Fe3NiN (Pm-3m) / r2SCAN+rVV10 / heat of formation -0.07 eV atom⁻¹
In₃Se₂S₂ (C2/m) / r2SCAN+rVV10 / heat of formation -0.68 eV atom⁻¹
chalcopyrite SnBeP₂ / HSE06 / heat of formation -0.29 eV atom⁻¹
BiPbAgTe₃ (Imm2) / r2SCAN+rVV10 / heat of formation -0.25 eV atom⁻¹